formula	space group	case	theory	⁶⁷Zn electric quadrupole coupling e²qQ/h [MHz]	spin density integrated over the atom's Voronoi cell [electrons]
wurtzite ZnO	P63mc	Fe on Zn's site, charge +1, spin 5/2, about C3v symmetry, nucleus: Zn with 4 O at 1.95 to 2.03 Å, 3.26 Å from the atom with the most spin, mean of 9 alike	PBEsol on HSE06 geometries	11.1	0.011